Computed values

When gamma-TaNO is calculated with DFT (r2SCAN), the average distance between Ta and its 6 nearest neighbours is 2.056 Å.